DFT results

LaNiIn (space group Pnma) was studied in DFT-r2SCAN, where its lanthanum 5d density of states at the Fermi energy per eV per lanthanum atom equals 0.48, its lanthanum 4f density of states at the Fermi energy per eV per lanthanum atom equals 0.056, its nickel 3d density of states at the Fermi energy per eV per nickel atom equals 0.23, its indium 5s density of states at the Fermi energy per eV per indium atom equals 0.025 and its indium 5p density of states at the Fermi energy per eV per indium atom equals 0.24.
Within DFT-r2SCAN, La$_{2}$MgIn (space group Pmmm) is found to have a lanthanum 5d density of states at the Fermi energy per eV per lanthanum atom of 1.05, a lanthanum 4f density of states at the Fermi energy per eV per lanthanum atom of 0.098, an indium 5s density of states at the Fermi energy per eV per indium atom of 0.043 and an indium 5p density of states at the Fermi energy per eV per indium atom of 0.59.
Within DFT-r2SCAN, HfPt$_{2}$Al$_{3}$ (space group Pmc2$_{1}$) is found to have a hafnium 5d density of states at the Fermi energy per eV per hafnium atom of 0.72, a platinum 5d density of states at the Fermi energy per eV per platinum atom of 0.19 and an aluminum 3p density of states at the Fermi energy per eV per aluminum atom of 0.30.
Within DFT-r2SCAN, Cu$_{4}$Zn$_{3}$Ga$_{2}$ (space group R-3m) is found to have a copper 3d density of states at the Fermi energy per eV per copper atom of 0.072, a zinc 3d density of states at the Fermi energy per eV per zinc atom of 0.007, a gallium 4s density of states at the Fermi energy per eV per gallium atom of 0.064 and a gallium 4p density of states at the Fermi energy per eV per gallium atom of 0.35.